Computed values

According to LDA, tetragonal Co2ReTi3 [P4/mmm] has a theoretical band gap of 0.00 eV.